With rev-vdW-DF2, we obtain for ordered SnS₀.₂₅Se₀.₂₅Te₀.₅ [Pm] a conduction-band effective mass of 0.21 mₑ.
With HSE06@PBE, we obtain for a sheet of Bi2Se2Te (two layers, parallel, Se over Se) a calculated smallest valence-to-conduction band gap at the same k-point of 1.691 eV.
With PBE+D3(BJ), we obtain for a 2D sheet of tin ditelluride (SnTe₂) (untwisted bilayer, Te over a subsurface Te site of the other layer) an adhesion energy between the two layers of 0.492 J/m^2.
Calculations on FeCr [P4/mmm] (3/3 SL) with DFT (PBEsol) yield a theoretical density of 8.180 g/cm3, an average nearest-neighbor distance of 2.420 Å, a lattice parameter a of 2.813 Å, a cell length c of 8.301 Å, an average nearest-neighbor distance around Cr (CN = 8) of 2.421 Å and an average nearest-neighbor distance around Fe (CN = 8) of 2.425 Å.
Calculations on LaThAg4 [P6/mmm] (1 + 1 superlattice) with PET-OMat-S (machine-learned potential) yield a Hill shear modulus of 22.09 GPa, a Young's modulus (Voigt–Reuss–Hill average) of 59.48 GPa, an elastic stiffness coefficient c11 of 113.9 GPa, an elastic stiffness coefficient c12 of 70.14 GPa, an elastic stiffness coefficient c13 of 44.37 GPa and an elastic stiffness coefficient c33 of 69.40 GPa.
Calculations on a sheet of NiBr2 (two layers, parallel, Br over a deeper Br) with DFT-LDA yield a highest spin moment of any atom of 1.338 Bohr magnetons.
With DFT (PBE), we obtain for Sn₄Cu₂AuPd [Pmm2] (2/2 SL) an average nearest-neighbor distance around Pd (CN = 8) of 2.771 Å.
Calculations on a 2D sheet of BiSbS₃ with DFT-LDA yield an electron affinity χ of 5.35 eV.
With PET-MAD-S 1.6+D3(BJ) (machine-learned potential), we obtain for GaInScN₃ [Imm2] a highest phonon frequency at q = 0 for the cell used in the calculation of 604.0 cm^-1.
Calculations on AlTaScAs [Pm] with SCAN yield a density of states within about 0.4 eV of the Fermi energy of 0.328 states/eV per atom.
With DFT-LDA, we obtain for Ni₃SeS [R3] (1/1 SL) a mean atomic volume of 13.2 Å^3/atom.
With PET-OMat-S (machine-learned potential), we obtain for In2GaAlSb4 [Pm] an incompressibility of 41 GPa.